Crystal	Space group	Case	Functional	Remark	Activation energy for net-transport (non-tracer) diffusion of whole formula units along the c axis at 300 °C [eV]	lg(D∥c/(cm²/s)) for net, non-tracer transport of complete formula units, T = 100 °C	lg(D∥c/(cm²/s)) for net, non-tracer transport of complete formula units, T = 300 °C	lg(D∥c/(cm²/s)) for net, non-tracer transport of complete formula units, T = 400 °C	pre-exponential term of the formula-unit diffusion coefficient for net transport in the c direction (not a tracer diffusivity) [cm²/s]	ΔV* of the net-transport diffusivity of whole formula units (not tracer), along c [atomic volumes]
TiAl2	Cmmm, #65	Al content 0.2 at.% above stoichiometry, b axis longer than a	r2SCAN + transition-state theory with r2SCAN vibrations	this method missed its lab check on diffusion in compounds; uses lower magnetic states in which it wasn't relaxed; a lower path may exist	3.59	-51.0	-34.1	-29.4	0.003	1.05